{"compound": "Si(100)(2×1) with two Cl atoms per dimer (one on each Si)", "system": "etch step (*Si)2(*SiCl)SiCl + ClF(g) → (*Si)2SiClF + *SiCl2 (ClF breaking the Si-Si dimer bond), periodic slab with a lateral area of 1.18 nm²", "method": "HSE06-D3(BJ)//r²SCAN+rVV10", "remark": "r2SCAN+rVV10 missed its lab check on barriers; a lower path may exist; for an etchant aimed at that atom, though a free one may go elsewhere", "energy barrier from the adsorbed reactants to the transition state [eV]": 0.64, "energy of the transition state with respect to the infinitely separated reactants [eV]": 0.48, "overall activation energy (maximum energy increase from any state to any subsequent state) [eV]": 0.64}
{"compound": "clean AlAs(001)-c(4×4)β", "system": "reaction HCl(g) → Cl* + H* (dissociative adsorption) at the two atoms of one dimer (bare As and bare As), the dimer is the middle one of its block, 1.28 nm² cell", "method": "r²SCAN+rVV10", "remark": "this method missed its lab check on barriers", "Ea (from the adsorbed state) [eV]": 0.89, "barrier height measured from the separated reactants [eV]": 0.69, "reverse barrier height [eV]": 0.18, "overall activation energy (maximum energy increase from any state to any later state) [eV]": 0.89}
{"compound": "hydroxylated (101) face of α-cristobalite (SiO2) bearing 4.9 Q³ silanols per nm²", "system": "etch step (*O)SiF3 + HCl(g) + H2O(g) → *OH + H2O(g) + SiClF3(g) (HCl breaking the last Si-O back bond, with H2O as the proton's relay; once the site has reacted with 2 HF), periodic slab with a lateral area of 1.63 nm²", "method": "r²SCAN+rVV10", "remark": "this method missed its lab check on barriers; a higher saddle may lie on the way; a proton is already shared or passed in the adsorbed state; the saddle covers only a later part of the step; the saddle may be that of another motion", "energy barrier from the adsorbed reactants to the transition state [eV]": 1.17, "overall barrier height (greatest energy of any state above any preceding one, desorption steps included) [eV]": 1.78}
{"compound": "biaxially strained GaAs(110) (+1.5% in plane, otherwise clean)", "system": "reaction CH3* + H* → CH4(g) (recombinative desorption) at two bonded surface atoms (Ga-CH3 and As-H), 1.39 nm² slab cell", "method": "HSE06-D3(BJ)//r²SCAN+rVV10", "remark": "r2SCAN+rVV10 missed its lab check on barriers; a higher saddle may lie on the way", "activation energy [eV]": 1.64, "backward barrier from the adsorbed products [eV]": 1.93}